First-principles data

amorphous Al50Si22La20Ti8 oxide | r2SCAN meta-GGA (remark: a learned potential made the glass) | formation energy E_f -3.226 eV/atom